When a barium dopant on a bismuth site in rhombohedral bismuth triselenide is calculated with HSE06 hybrid DFT, the nearest-neighbor Ba-Se distance (charge state +1) is 3.12 angstrom, the Ba off-site displacement, q = +1 is 0.41 angstrom, the nearest-neighbor Ba-Se distance (charge state -1) is 3.13 angstrom and the Ba off-site displacement, q = -1 is 0.19 angstrom.